Compound	System	Theory	Remark	Result
a-SiO2 with Si-CH3 species at an areal density of 4.1 nm⁻²	etch step (*O)3Si(CH3) + HF(g) + HF(g) → (*O)3SiF + CH4(g) + HF(g) (HF replacing CH3, with a second HF as the proton's relay), initial coordination shell of the reacting Si: 3 O at 1.61, 1.64 and 1.66 Å plus 1 C at 1.84 Å, scissile bond 1.84 Å, supercell area 1.45 nm²	HSE06-D3(BJ)//r²SCAN+rVV10	not checked against measurements; one patch of a glass that a learned potential made; one site of one small amorphous model	combined adsorption energy E_ads of both molecules in the pre-reaction complex (negative if favourable) -0.89 eV
(2×1) Si(100) with H on every dimer atom, one each	etch step (*Si)SiF3 + HF(g) + H2O(g) → *SiH + H2O(g) + SiF4(g) (HF breaking the last Si-Si back bond, with H2O as the proton's relay; once the site has reacted with 2 HF), lateral cell area of 1.18 nm²	rev-vdW-DF2//r²SCAN+rVV10	not checked against measurements	combined adsorption energy of the two reactant molecules before reaction (negative = exothermic) -0.75 eV; ΔEr from isolated reactants to desorbed products -1.37 eV; reaction energy before product desorption, relative to the separated reactants -1.80 eV; energy required to desorb both product molecules into the gas phase 0.43 eV